RPBE//rev-vdW-DF2 run on cyclo[CCHCHCHCH] adsorbed on Si-terminated C54-TiSi₂(111) (remark: the same calculation in rev-vdW-DF2 missed its lab check; the surface itself rearranges) finished: ΔEf [CH₄(g)/H₂(g) reference] = 7.21 eV
r2SCAN+rVV10//rev-vdW-DF2 run on BF(ads) on Mo(321) (remark: the same calculation in rev-vdW-DF2 missed its lab check) finished: formation energy taking BH₃(g), HF(g) and H₂(g) as reference states = -2.92 eV
HISS run on H interstitial near the Si(001) interface with Si₄O₅N₂, 1.9 Å into the amorphous Si4O5N2 from interface 2, bonded to 1 N at charge +1, bonded to 1 Si at charge -1, Fermi level at the VBM of Si, against H2 molecules (remark: one site in one model; not checked against measurements) finished: formation energy (q = +1) = -0.44 eV, formation energy (q = 0) = 1.16 eV
HSE06 run on interstitial O in amorphous InGaZnO4 (cooled at 270 K/ps), at a site where it rests at charge 0 as a peroxide ion, with O bonded to Ga at 1.98 Å, Ga at 2.12 Å, and O bonded to In at 2.09 Å, In at 2.22 Å, Fermi level at the conduction band minimum, against ½O2 (remark: a learned potential made the glass; not checked against measurements, and a related check on crystals missed; a single hole may be bound too weakly; one site in one model; a lower form of another sort isn't counted) finished: defect formation energy, q = -1 = 0.15 eV
RPBE//rev-vdW-DF2 run on Al/Co-terminated CoAl(110) with adsorbed NH₂ (remark: the same calculation in rev-vdW-DF2 missed its lab check) finished: ΔEf [NH₃(g)/H₂(g) reference] = -0.11 eV
r2SCAN+rVV10//rev-vdW-DF2 run on CH₃CHC/ε-TaN(101̄1) (N-terminated surface) (remark: the same calculation in rev-vdW-DF2 missed its lab check) finished: ΔEf [CH₄(g)/H₂(g) reference] = 2.09 eV
HISS run on incorporated water (one molecule, as H2O or two hydroxyls) in amorphous In-Ga-Zn-O with [In]:[Ga]:[Zn] = 3:2:1, at a site beside a void where it rests at charge 0 as two hydroxyls, with O bonded to In at 2.19 Å, In at 2.27 Å, In at 2.38 Å, and O bonded to Ga at 1.96 Å, Ga at 2.02 Å, Fermi level at the conduction band minimum, against water vapour (remark: a learned potential made the glass; not checked against measurements, and a related check on crystals missed; without dispersion; one site in one model) finished: defect formation energy, q = 0 = -0.25 eV
rev-vdW-DF2 run on CH(ads) on Ru(0001) (remark: this method missed its lab check) finished: ΔEf [CH₄(g)/H₂(g) reference] = 0.43 eV
DD-PBE0 run on N on O's site in amorphous Ga-Zn oxide (Ga:Zn = 1:5), at an O site originally bonded to Ga at 1.82 Å, Zn at 1.94 Å, Zn at 2.07 Å, Zn at 2.11 Å, Fermi level at the conduction band minimum, against ½N2 and ½O2 (remark: a learned potential made the glass; not checked against measurements, and a related check on crystals missed; one site in one model; includes a lasting rearrangement of the glass) finished: defect formation energy, q = +1 = 6.03 eV, defect formation energy, q = -1 = 3.25 eV
r2SCAN+rVV10//rev-vdW-DF2 run on Al(CH3CH(CH2)CH3)(CH2CHCH2) adsorbed on Al/Ni-terminated NiAl(110) (remark: the same calculation in rev-vdW-DF2 missed its lab check) finished: ΔEf (vs. Al(s), CH₄(g), H₂(g)) = 4.84 eV
HISS run on a Mo vacancy near the interface of h-BN on monolayer MoS2, 3.1 Å into the monolayer MoS2 from interface 2, at a site bonded to 6 S, Fermi level at the VBM of monolayer MoS2, against bcc Mo (remark: one site in one model; the carrier is trapped on other atoms nearby; not converged with the cell's size; a broken-symmetry spin state; a hybrid's energy for a metal is a doubtful reference; not checked against measurements) finished: formation energy (q = -1) = 8.79 eV
optB88-vdW//rev-vdW-DF2 run on SiF2I adsorbed on Si-terminated CoSi2(111) (remark: the same calculation in rev-vdW-DF2 missed its lab check) finished: ΔE_form (ref. HF(g), SiH₄(g), HI(g), H₂(g)) = -4.33 eV
r2SCAN+rVV10//rev-vdW-DF2 run on Ni/Si-terminated NiSi(111) with adsorbed CH₂CHCH₂ (remark: the same calculation in rev-vdW-DF2 missed its lab check) finished: ΔEf [CH₄(g)/H₂(g) reference] = 1.22 eV
DD-PBE0 run on N_O defect in a-In-Ga-Zn-O with a cation ratio of In:Ga:Zn = 3:1:2, at an O site originally bonded to Zn at 1.94 Å, Ga at 1.95 Å, Zn at 2.06 Å, In at 2.24 Å, Fermi level at the conduction band minimum, against ½N2 and ½O2 (remark: a learned potential made the glass; not checked against measurements, and a related check on crystals missed; one site in one model; may include the glass's own relaxation) finished: defect formation energy, q = +1 = 5.27 eV, defect formation energy, q = -1 = 3.11 eV
RPBE//rev-vdW-DF2 run on CCCHO(ads) on Rh(211) (remark: the same calculation in rev-vdW-DF2 missed its lab check) finished: formation energy taking CH₄(g), H₂O(g) and H₂(g) as reference states = 5.06 eV
HSE06 run on oxygen vacancy in amorphous In–Ga–Zn–O (In:Ga:Zn = 2:1:1), mean over 3 sampled sites with 2 In + 2 Zn around O, Fermi level at the conduction band bottom, relative to ½O₂ (remark: a learned potential made the glass; not checked against measurements; some of its traps are shallow in r2SCAN, and may ionise in a larger cell) finished: defect formation energy, q = 0 = 3.65 eV